DFT results

Q: What does DFT (r2SCAN) give for triclinic Zr7P4O8 [No. 2] ([010] axis strained uniaxially by +1.5%)?
A: The unit-cell parameter a is 6.454 Å, the lattice parameter b is 6.840 Å, the lattice constant c is 7.771 Å, the crystal density is 4.789 g/cm^3, the average nearest-neighbor distance ⟨dNN⟩ is 2.203 Å and the smallest first-neighbour distance of phosphorus is 2.542 Å.

Task: estimate the MACE-MPA-0 (machine-learned potential) result for trigonal ScInAlN3 [No. 156] (biaxially strained by -0.75% in the (10-10) plane).
Answer: strain energy 1.553 meV per atom and half-trace of the in-plane stress tensor (compression negative) -3.041 GPa

Q: What does DFT (r2SCAN) give for hexagonal GeHfO4 [No. 186] (P3m1-ordered, unlike-pair fraction 100%)?
A: The ΔE relative to the P-6m2 configuration is -17.24 meV per atom.

Q: What does DFT-LDA give for monoclinic ordered W0.5Mo0.5S2 [No. 6] (remark: doubtful)?
A: The effective mass of electrons is 0.55 mₑ.